First-principles data

Ac(100)/ZnAl2Se4(100) junction by r2SCAN+rVV10 (remark: this method failed a lab check: work of separation) => work of separation W_sep 1.74 J/m2
largely disordered PdSc/a-Al2O3 interface, interfacial oxygen 4.5 nm⁻² by r2SCAN with HSE06 band edges (remark: a learned potential made the glass; doubtful) => hole injection barrier 5.009 eV
Cu(001) on a TiO2-terminated BaTiO3(001) (cubic perovskite structure) substrate by r2SCAN+rVV10 with HSE06 band edges => electron injection barrier 0.00 eV
ScGe on AlN(0001) by r2SCAN with HSE06 band edges (remark: this method failed its lab check) => electron injection barrier 2.14 eV, hole injection barrier 3.47 eV
P-31m Ta2N(11-2-1) on I4/mmm Pt2Si(101) by r2SCAN+rVV10 => work of separation W_sep 3.28 J/m2, minimum distance across the interface d_min 2.60 Å, contact potential difference -0.73 eV
BaZrO3(110)/BiScO3(010) junction by r2SCAN+rVV10 => work of separation W_sep 2.23 J/m2, minimum distance across the interface d_min 2.01 Å
FeNi3(111)/InF3(0001) contact by r2SCAN+rVV10 with HSE06 band edges (remark: this method failed a lab check: a barrier's change between two metals on one substrate) => electron injection barrier 0.23 eV, hole injection barrier 6.21 eV
Co2Si(100)/Zr3AlN(010) junction by r2SCAN+rVV10 => work of separation W_sep 5.09 J/m2, minimum distance across the interface d_min 2.41 Å, contact potential difference 0.12 eV